Formula & Symmetry & Case & Functional & Remark & E$_{surf}$ [J/m^2] \\
\hline
Ni2SmB2C & I4/mmm & (100) slab, slab thickness = 7.2 Å & DFT (PBEsol) & - & 2.1 \\
LaIrRhSnP & No. 129 & (100) face, 6.2 Å thick film & vdW-DF2 & doubtful: it includes the strain energy of another functional's geometry & 0.6 \\
FePt4Ni4 & I4/mmm & (110) surface, 11.1 Å film & DFT (PBEsol) & - & 2.2 \\
potassium silver trifluoride & No. 62 & (100) face, 12.3 Å thick film & r2SCAN-L & doubtful: it includes the strain energy of another functional's geometry & 0.3 \\
Ag8Al & I4/mmm & (100) surface, 12.8 Å film & r2SCAN+D4 & doubtful: it includes the strain energy of another functional's geometry & 1.3 \\
ScPdAu$_{4}$ & No. 12 & (010) face, 17.3 Å thick film & r2SCAN+D3(BJ)-ATM & - & 1.4 \\
MgIn2As2 & P63/mmc & (11-20) surface, 8.1 Å film & PET-OMat-S (machine-learned potential) & - & 0.5 \\
CoCu$_{3}$Sn$_{6}$ & No. 14 & (001) face, 4.6 Å thick film & DFT (PBEsol) & - & 0.8 \\